At the DFT (r2SCAN) level, the 96 O atoms in low-density a-InGaZnO4 model with ρ = 5.24 g·cm⁻³ (pristine, quenched model 8) (remark: not checked against measurements; a learned potential made the glass) shows an initial-state ΔBE(O 1s), avg. of the 3 atoms bonded to 1 In + 3 Zn vs. avg. of all O of -0.02 eV. At the r2SCAN + spin-orbit coupling level, I in Immm (r2SCAN structure, axes a < b < c) (remark: without dispersion, so weakly bound layers or chains may lie too far apart; the lattice has imaginary phonons at 295 K in one or more functionals) shows an a-axis ρ₀λ figure of merit in the constant-mean-free-path approximation of 7.51 ×10⁻¹⁶ Ω m², a (ρ₀λ)_b, constant mean free path of 21.5 ×10⁻¹⁶ Ω m², a c-axis ρ₀λ figure of merit in the constant-mean-free-path approximation of 1010 ×10⁻¹⁶ Ω m² and a constant-mean-free-path ρλ (harmonic mean over the three principal axes) of 16.6 ×10⁻¹⁶ Ω m².